Computed values

Crystal	Space group	Method	Volume per atom [Å3/atom]
monoclinic Pb3Sn2Se2Te3	C2/m, No. 12	PET-OMat-S (machine-learned potential)	32.2